DFT results

Q: What does DFT (PBEsol) give for SiGe (R-3m, no. 166)?
A: The volume is 21.3 Å³/atom.